DFT results

Cd3Zn3SeSTe4 in Pm, 1 + 1 superlattice by GGA-PBEsol (remark: doubtful: the gap is so narrow that the bands may be inverted) => m_h* (harmonic average over directions) 0.133 m_e
AuTaZr2 in P4/mmm by vdW-DF3-opt1 => DOS near E_F (about ±0.4 eV) 1.033 states/eV per atom
InFe2S2 in I4/mmm by HSE => calculated band gap E_g 0.00 eV
SnPb2MgS4 in C2/m by MACE-MPA-0 (machine-learned potential) => K_0 48 GPa